* tetragonal Nb$_4$WSi [P4/mcc, #124], in the Nb$_4$FeSi lattice: DFT-PBEsol density of states within about 0.4 eV of the Fermi level 0.941 states/eV per atom
* monoclinic ordered NbAs$_{0.5}$P$_{0.5}$ [Cm, #8], under uniaxial strain of +2% in the [001] direction: WC density of states within about 0.4 eV of the Fermi level 0.272 states/eV per atom
* hexagonal Ba$_5$Bi$_3$ [P6$_3$/mcm, #193], under uniaxial strain of +2% in the [1-100] direction: WC (remark: doubtful) density of states within about 0.4 eV of the Fermi level 0.385 states/eV per atom
* trigonal VHfTaC$_3$ [P-3m1, #164], +1.6% uniaxial deformation along [0001], cell otherwise fixed: DFT-PBE density of states within about 0.4 eV of the Fermi level 0.358 states/eV per atom, energy relative to the unstrained cell 4.020 meV/atom, uniaxial stress, positive in tension 7.966 GPa
* trigonal ordered Mo$_{0.375}$W$_{0.625}$N [P-3m1, #164]: DFT-PBE (remark: doubtful: the cells may differ in a second way, such as a distortion that only some of them made, so their differences needn't come from the stated change) density of states within about 0.4 eV of the Fermi level 0.436 states/eV per atom, energy relative to the Cm order 8.527 meV/atom
* orthorhombic Si$_5$C$_7$ [Amm2, #38], external pressure of 1 GPa: r2SCAN+rVV10 density of states within about 0.4 eV of the Fermi level 0.226 states/eV per atom
* tetragonal Hf$_8$N$_5$ [P-4m2, #115], under uniaxial strain of +1.2% in the [001] direction: DFT-PBEsol density of states within about 0.4 eV of the Fermi level 0.427 states/eV per atom, uniaxial stress, positive in tension 3.644 GPa
* monoclinic ordered Ta$_{0.5}$Nb$_{0.5}$C [Cm, #8], under uniaxial strain of +1% in the [001] direction: DFT-r2SCAN density of states within about 0.4 eV of the Fermi level 0.321 states/eV per atom
* monoclinic NaCu$_3$Ru$_2$S$_6$ [C2/m, #12], under +2.25% shear between [100] and [010]: DFT-PBEsol density of states within about 0.4 eV of the Fermi level 0.522 states/eV per atom
* trigonal ordered NbS$_{1.25}$Se$_{0.75}$ [P3m1, #156], under biaxial strain of +2% in the (0001) plane: rev-vdW-DF2 (remark: doubtful) density of states within about 0.4 eV of the Fermi level 0.713 states/eV per atom
* hexagonal NbMn$_2$ [P6$_3$/mmc, #194]: TPSS density of states within about 0.4 eV of the Fermi level 1.397 states/eV per atom, spin polarisation near the Fermi level 2.82 %, largest spin moment on one atom 0.926 μB
* hexagonal titanium aluminum carbide 312 (Ti$_3$AlC$_2$) [P6$_3$/mmc, #194], under biaxial strain of -3% in the (0001) plane: DFT-PBE (remark: doubtful: the average over energy may be far from the value at the Fermi level itself, and can even change the other way) density of states within about 0.4 eV of the Fermi level 0.352 states/eV per atom
* hexagonal Ag$_9$InSn$_2$ [P-6m2, #187], under biaxial strain of +2.4% in the (11-20) plane: DFT-PBEsol density of states within about 0.4 eV of the Fermi level 0.313 states/eV per atom
* orthorhombic Tl$_4$AgAlH$_8$ [Cmmm, #65]: DFT-PBE density of states within about 0.4 eV of the Fermi level 0.229 states/eV per atom
* orthorhombic MnCoNi$_2$ [Pmmm, #47], +1% uniaxial deformation along [001], cell otherwise fixed: DFT-r2SCAN density of states within about 0.4 eV of the Fermi level 0.866 states/eV per atom, largest spin moment on one atom 3.397 μB
* Y3Ga8 [Immm]: DFT-PBEsol density of states within about 0.4 eV of the Fermi level 0.297 states/eV per atom